The reaction aniline → NHPh* + H* (by N-H scission, opening one of the surface's Si-O bonds) on SiO₂(101) (α-cristobalite, NH₂ coverage 4.9 nm⁻²) (1.63 nm² of surface per supercell) was studied in optB88-vdW//r2SCAN+rVV10 (remark: r2SCAN+rVV10 missed its lab check on barriers; the slab has a lower form; the surface is metastable, as it has a lower form), where its activation barrier relative to the adsorbed state equals 2.20 eV and its energy of the transition state with respect to the separated reactants equals 1.38 eV.